Calculated properties

With HSE06, we obtain for a Mn–Be defect pair (Mn_Ga–Be_i) in gallium mononitride (charge +1, spin 5/2, about Cs symmetry, nucleus: Mn with 4 N at 1.97 to 2.18 Å and 1 Be at 2.28 Å, part of the defect and with the most spin) (remark: transition-metal guests' couplings missed their lab check; the orbital term is left out, and may be large) a ⁵⁵Mn Fermi contact parameter of -56.8 MHz and a dipolar part T of the ⁵⁵Mn hyperfine interaction (A∥ = a_iso + 2T) of -2.19 MHz.